{"compound": "Be11NiSe12", "space_group": "Fdd2", "method": "HSEsol", "maximum local magnetic moment [Bohr magnetons]": 1.41, "volume magnetization μ0M [T]": 0.00}
{"compound": "TiSi2(151) slab", "space_group": "Cmmm, #65", "method": "r²SCAN", "surface energy γ [J m⁻²]": 1.31}
{"compound": "Mg4MnTaN6", "space_group": "Cm, #8", "method": "r²SCAN", "average volume per atom [Å3/atom]": 12.5}
{"compound": "MgIn2(105) slab", "space_group": "I4/mmm, #139", "method": "r2SCAN+rVV10", "surface energy γ [J m⁻²]": 0.64}
{"compound": "Ti2NbC2(11-1) slab", "space_group": "C2/c, #15", "method": "r²SCAN", "work function Φ [eV]": 3.44}
{"compound": "NiP2", "space_group": "Pbca, #61", "method": "r²SCAN", "elastic shear modulus [GPa]": 111, "tensile modulus [GPa]": 270}
{"compound": "K6Nb5V5O28", "space_group": "Cm", "system": "pair: Nb V", "method": "a learned potential, in random cells that it relaxed and DFT didn't", "ordering energy ΔE_ord from a machine-learned interatomic potential, in cells optimised with that potential and not with DFT [meV per atom]": 41}
{"compound": "ScAg3Hg2(001) slab", "space_group": "P4/mmm, #123", "method": "r²SCAN", "surface energy γ [J m⁻²]": 0.89}
{"compound": "Mn2Fe3Sb4", "space_group": "C2/m, #12", "method": "r²SCAN", "enthalpy of formation [eV/atom]": -0.02}
{"compound": "KPtGa6", "space_group": "P4/mmm, #123", "method": "r²SCAN", "elastic shear modulus [GPa]": 27, "tensile modulus [GPa]": 71}
{"compound": "BeWO4", "space_group": "F-43m, #216", "method": "G0W0 from r2SCAN", "minimum over k of Ec(k) − Ev(k) in r2SCAN-based G0W0 [eV]": 7.95, "minimum direct gap minus fundamental gap from G0W0 on top of r2SCAN [eV]": 0.00}
{"compound": "SnGe19Si12(110) slab", "space_group": "I-43m, #217", "method": "r²SCAN", "remark": "may be polar", "surface energy γ [J m⁻²]": 1.33}
{"compound": "BaVF7", "space_group": "Pa-3", "method": "r²SCAN", "K0 [GPa]": 55}
{"compound": "BaZn15S16", "space_group": "P63mc", "method": "r2SCANh", "net magnetic moment μ [μ_B/atom]": 0.00}
{"compound": "AgAlI4", "space_group": "P-42c, #112", "method": "r2SCAN+rVV10", "elastic shear modulus [GPa]": 5, "tensile modulus [GPa]": 14}
{"compound": "LiAlGe2P4", "space_group": "I-4, #82", "method": "r²SCAN", "average volume per atom [Å3/atom]": 20.2}